Within vdW-DF2, Rb4CuAgP2 in Cm (remark: doubtful) is found to have a hole mass (harmonic mean over directions) of 1.720 m_e.

Within rVV10, BaSrTl4Te4 in P2/m is found to have a hole mass (harmonic mean over directions) of 0.323 m_e, a shear modulus (Hill average) of 13.12 GPa, a Young's modulus (Hill average) of 33.46 GPa and a Poisson's ratio (Hill average) of 0.275.

CsYCl2Br2 in R3m was studied in r2SCAN meta-GGA, where its volume equals 34 Å³/atom.

Pb4MgS2Se3 in R-3m was studied in DFT (PBEsol), where its lowest optical phonon at the zone centre (negative if imaginary) equals 34.82 cm⁻¹.

Ni2AuAgPb4 in P2/m was studied in HSE06 hybrid DFT, where its bulk modulus equals 73 GPa.

Within DFT (PBEsol), AgBi3O6 in P2/m is found to have a hole mass (harmonic mean over directions) of 2.600 m_e.

Within DFT (PBEsol), Ti4VGe3 in I4/mcm is found to have a formation energy of -0.7 eV/atom.

VO2 in Fmm2 (using the TaO2 cell parameters) was studied in DFT-LDA, where its magnetic moment equals 0.1 μB/atom.

YFeIrSi2 in I-4m2 (under biaxial strain of -1% in the (001) plane) was studied in r2SCAN meta-GGA, where its lattice constant a equals 3.979 Å, its lattice constant c equals 9.763 Å, its density equals 8.447 g/cm³, its mean distance to the nearest neighbour equals 2.471 Å, its shortest distance from Y to its first shell of neighbours equals 3.078 Å and its longest distance from Y to its first shell of neighbours equals 3.149 Å.

Within BEEF-vdW, Cu2ZnTiS2Se2 in Fmm2 is found to have a transverse speed of sound in a polycrystal of 2.094 km/s and an elastic Debye temperature of 253.0 K.

LaLu2Co2B2O3 in I4/mmm was studied in WC, where its density of states within about 0.2 eV of the Fermi level equals 0.288 states/eV per atom.

Within r2SCAN meta-GGA, Cr3Au5 in Cmmm (at 2 GPa) (remark: not the ground state) is found to have a calculated band gap of 0.0 eV.